DFT results

Compound & System & Functional & Remark & Result \\
\hline
free-standing (110)-oriented film of polar orthorhombic HfO$_{2}$ (Pmn21, 2 cation layers thick) & indexed on a 3.4 × 5.1 × 3.8 Å cell, bare & HSE06 on r²SCAN+rVV10 geometries & not checked against measurements; the k-mesh can miss a band edge & E$_{vac}$ − E$_{CBM}$(bulk) averaged over both faces 2.49 eV \\
nonpolar o-phase (Pbcn) Hf$_{0.5}$Zr$_{0.5}$O$_{2}$ (101) film with 8 layers of metal ions and vacuum on both sides & indexed on a 4.9 × 5.7 × 5.2 Å cell, Hf and Zr in alternate planes, bare & HSE06 on r²SCAN+rVV10 geometries & not checked against measurements; it may have no barrier to the lower form; only metastable; the k-mesh can miss a band edge & electron affinity from the bulk band edge for the surface with the higher vacuum level 1.72 eV; EA (bulk band edge, lower-vacuum-level surface) 0.73 eV \\
vacuum-separated ZrO$_{2}$ (001) slab containing 4 cation layers and constructed from the monoclinic structure (space group P21/c) & with 2 H2O taken up on each face per 27 Å² cell & HSE06 on r²SCAN+rVV10 geometries & not checked against measurements; sensitive to the arrangement of H; the k-mesh can miss a band edge & E$_{vac}$ − E$_{CBM}$(bulk) averaged over both faces 1.88 eV \\
c-CeO$_{2}$(110) (fluorite, Fm-3m, free-standing slab, 8 cation layers) & with 1 × (O replaced by 2 Cl) on each face per 42 Å² cell & one-shot HSE06 on r²SCAN+rVV10 orbitals and geometries & not checked against measurements; one-shot gaps come out too wide in this compound; the k-mesh can miss a band edge & E$_{vac}$ − E$_{CBM}$(bulk) averaged over both faces 4.75 eV \\